Simulation summary

Task: estimate the r2SCAN result for an H atom (neighbours Zn at 1.84 Å (which has 4 O), In at 2.00 Å (5 O), In at 2.07 Å (4 O); nearest O at 2.53 and 2.76 Å; H at 2.19 Å) at an O vacancy holding two H (charge 0; as two H on metals; the missing O was bonded to 2 In, 1 Ga and 1 Zn; nearest metals Zn at 2.0 Å, Ga at 2.4 Å, In at 2.5 Å, In at 2.5 Å and Ga at 3.3 Å) in amorphous InGaZnO4 of low density (4.75 g/cm³) (remark: such values missed their lab check, which had only other elements; a learned potential made the glass; the sign means little, as η is near 1).
Answer: ²H QCC (C_Q) -0.034 MHz and asymmetry parameter of the nuclear quadrupole interaction 0.94